First-principles data

formula	space group	system	functional	computed E_g [eV]
PtAgBi2 (11-20) surface	P-3m1, #164	8.9 Å thick layer	HSE06	0.00